Calculated properties

- K3NaHf2O6 in C2/m: r²SCAN size of the Hf NMR quadrupolar coupling CQ 798 MHz, max. NQR freq. (Hf) 171 MHz
- NpBe2Si2 in P4/nmm: r²SCAN μ_0M_s 0.65 T, spin polarisation at the Fermi level 33 %